Simulation summary

[harmonic transition-state theory on r2SCAN+rVV10//rev-vdW-DF2] surface reaction Co(CH2CHCH2)(CO)3_ads → Co(CH2CHCH2)(CO)2_ads + CO_ads at the Co/Si-terminated (100) surface of CoSi (remark: the same calculation in rev-vdW-DF2 missed its lab check on barriers; the slab's lower magnetic state isn't used): log10 of the site-normalized backward rate constant in s⁻¹ at unit coverages, 300 °C = -8.3, log10 of the reaction probability per gas-surface collision at 300 °C = 0.0
[harmonic transition-state theory on r2SCAN+rVV10//rev-vdW-DF2] reaction W((CH3)3CN)2* + O* → W(CH3C(CH2)(CH3)N)((CH3)3CN)* + OH* on W(110) (remark: the same calculation in rev-vdW-DF2 missed its lab check on barriers; a ligand is bound by another atom than usual): log10 of the site-normalized backward rate constant in s⁻¹ at unit coverages, 300 °C = 4.4